Calculated properties

Task: estimate the an optimally tuned hybrid (PBE-based) result for wurtzite AlN.
Answer: computed Eg^dir − Eg (optimally tuned hybrid) 0.00 eV, tuned fraction of short-range exact exchange 30.0 % and spatial spread of the Wannier orbital on which the hybrid functional is tuned 1.29 Å²

Task: estimate the r2SCAN+U+rVV10 result for BiCrGeO5 (space group #19) (remark: the magnetic order is undecided).
Answer: total magnetic moment per atom 0.38 μB/atom